First-principles data

crystal; case; method; remark; result
HfO₂(1̄11) (monoclinic, hydroxylated, 2.3 terminal OH nm⁻² + 2.3 bridging OH nm⁻²); "C atom (bonded to 2 H, N and C; one of 2 alike) of intact adsorbed trimethyl(pyrrolidino)silane, adsorbate coverage of 0.76 per nm²"; PBEsol ΔSCF on r2SCAN+rVV10 geometries; not checked against measurements; core-level C 1s binding-energy shift (relative to C bonded to 2 H, N and C in gaseous SiMe3(NC4H8)) -0.40 eV
bare Ru(0001) surface; "C atom (bonded to H, 2 C and Zr; one of 5 alike) of intact adsorbed ZrCp(NMe2)3, adsorbate coverage of 0.99 per nm²"; r2SCAN ΔSCF on r2SCAN+rVV10 geometries; "not checked against measurements; the hole is probably overscreened in this small cell; a charge-transfer final state, so the main line may lie higher"; "core-level C 1s binding-energy shift (relative to C bonded to H, 2 C and Zr in gaseous ZrCp(NMe2)3, after adding the adsorbate-free surface's work function) 0.39 eV; final-state (screening) part of the C 1s shift (relative to C bonded to H, 2 C and Zr in gaseous ZrCp(NMe2)3, after adding the adsorbate-free surface's work function) -1.60 eV"
a-SiO₂ with OH coverage of 4.1 nm⁻²; "C atom (in a molecule with no bond to the surface; bonded to H, 2 C and Co; one of 5 alike) of intact adsorbed CoCp(CO)2, adsorbate coverage of 0.69 per nm²"; r2SCAN ΔSCF on r2SCAN+rVV10 geometries; "not checked against measurements; one small patch, and a learned potential made the glass; the surface is metastable, as it has a lower form"; "core-level C 1s binding-energy shift (relative to C bonded to H, 2 C and Co in gaseous CoCp(CO)2) -0.54 eV; initial-state part of the C 1s shift (relative to C bonded to H, 2 C and Co in gaseous CoCp(CO)2) 0.21 eV; final-state (screening) part of the C 1s shift (relative to C bonded to H, 2 C and Co in gaseous CoCp(CO)2) -0.75 eV"
bare RuAl(110); C atom (bonded to 3 H and O) of intact adsorbed SiMe3(OMe), coverage 1.00 per nm²; PBEsol ΔSCF on r2SCAN+rVV10 geometries; "not checked against measurements; at best metastable, as a reacted form is lower"; core-level C 1s binding-energy shift (relative to C bonded to 3 H and O in gaseous SiMe3(OMe), after adding the adsorbate-free surface's work function) -1.06 eV